First-principles data

Calculations on Ba2Au5Sb2P (P-4m2) with r²SCAN (remark: doubtful) yield an average DOS within approximately ±0.2 eV of the Fermi level of 0.252 states/eV per atom.
Calculations on Hf5Ni4Ge (P4/mmm) with vdW-DF3-opt2 yield an average DOS within approximately ±0.2 eV of the Fermi level of 0.798 states/eV per atom.
With SOGGA, we obtain for CoSc2O (R-3m) (-3% uniaxial strain along [0001]) an average DOS within approximately ±0.2 eV of the Fermi level of 0.647 states/eV per atom, an average Fermi velocity of 3.380 10⁵ m/s, a ΔE vs. the undeformed cell of 7.621 meV atom⁻¹ and a uniaxial stress σ (positive in tension) of -6.325 GPa.
With HISS, we obtain for Hf2Zr4FeSn2 (Amm2) an average DOS within approximately ±0.2 eV of the Fermi level of 0.562 states/eV per atom.
With vdW-DF-cx, we obtain for LaZn2GeC (Cmcm) an average DOS within approximately ±0.2 eV of the Fermi level of 0.415 states/eV per atom.
Calculations on MnIr3Al2 (P-3m1) (at 5 GPa) with PBEsol+SOC yield an average DOS within approximately ±0.2 eV of the Fermi level of 0.362 states/eV per atom, a maximum site-projected spin moment of 3.339 μB and a largest orbital moment magnitude on any atom of 0.076 μB.
With mBEEF, we obtain for ScNiNS (P4/mmm) an average DOS within approximately ±0.2 eV of the Fermi level of 0.362 states/eV per atom and an average Fermi velocity of 5.874 10⁵ m/s.
With vdW-DF-cx, we obtain for MoP2 (Cmc2_1) an average DOS within approximately ±0.2 eV of the Fermi level of 0.167 states/eV per atom and a ΔE relative to C2/m of -20.29 meV atom⁻¹.
With BEEF-vdW, we obtain for CoAu4Mg3 (I4/mmm) an average DOS within approximately ±0.2 eV of the Fermi level of 0.608 states/eV per atom, a DOS spin polarization near EF of -51.56 % and a maximum site-projected spin moment of 1.703 μB.
With v2-sregTM, we obtain for TaNbCr2Mo2 (Imm2) an average DOS within approximately ±0.2 eV of the Fermi level of 1.078 states/eV per atom.
Calculations on NbAlF3 (Pm-3m) with LDA yield an average DOS within approximately ±0.2 eV of the Fermi level of 1.141 states/eV per atom.
Calculations on NbSi2 (Cmcm) with r²SCAN+rVV10 yield an average DOS within approximately ±0.2 eV of the Fermi level of 0.378 states/eV per atom.
With r²SCAN, we obtain for Sr6IrO (P-31m) (+1.6% uniaxial strain along [0001], other dimensions held) an average DOS within approximately ±0.2 eV of the Fermi level of 0.634 states/eV per atom, a ΔE vs. the undeformed cell of 2.033 meV atom⁻¹ and a uniaxial stress σ (positive in tension) of 0.969 GPa.
With r²SCAN, we obtain for CaCoGe (P4/nmm) (at 6 GPa) an average DOS within approximately ±0.2 eV of the Fermi level of 0.566 states/eV per atom.
Calculations on Hf2TaS2Se4 (Cm) with r²SCAN-L yield an average DOS within approximately ±0.2 eV of the Fermi level of 0.321 states/eV per atom.
With LDA, we obtain for In2AlP2Sb (P-3m1) an average DOS within approximately ±0.2 eV of the Fermi level of 0.394 states/eV per atom.
Calculations on Cr3Pd (Pm-3n) with r²SCAN+SOC yield an average DOS within approximately ±0.2 eV of the Fermi level of 1.339 states/eV per atom.
With GGA-PBEsol, we obtain for VPd7 (I4/mmm) (+3% biaxial strain in the (110) plane) (remark: doubtful: the average over energy may be far from the value at the Fermi level itself, and can even change the other way) an average DOS within approximately ±0.2 eV of the Fermi level of 1.104 states/eV per atom.
Calculations on Pd5Au2Cu (I4/mmm) with GGA-PBEsol yield an average DOS within approximately ±0.2 eV of the Fermi level of 1.042 states/eV per atom.
With LDA, we obtain for W2C (P-31m) an average DOS within approximately ±0.2 eV of the Fermi level of 0.543 states/eV per atom.
Calculations on NiAs-type AlAs (P63/mmc) (+2% uniaxial strain along [0001]) with OFR2 yield an average DOS within approximately ±0.2 eV of the Fermi level of 0.224 states/eV per atom, an average Fermi velocity of 5.925 10⁵ m/s and a uniaxial stress σ (positive in tension) of 1.998 GPa.
Calculations on Ag3BiSe4 (I-42m) with r²SCAN+D3(BJ) yield an average DOS within approximately ±0.2 eV of the Fermi level of 0.470 states/eV per atom.
Calculations on ordered Ta0.1Nb0.9 (P4/mmm) with GGA-PBEsol (remark: doubtful: the k-mesh, or the interpolation on it, may be too coarse) yield an average DOS within approximately ±0.2 eV of the Fermi level of 1.529 states/eV per atom.
With SOGGA, we obtain for CrB-type TaB (+0.5% biaxial strain in the (001) plane) an average DOS within approximately ±0.2 eV of the Fermi level of 0.209 states/eV per atom, an average Fermi velocity of 6.730 10⁵ m/s, a ΔE vs. the undeformed cell of 1.056 meV atom⁻¹ and a mean biaxial stress (tension positive) of 3.187 GPa.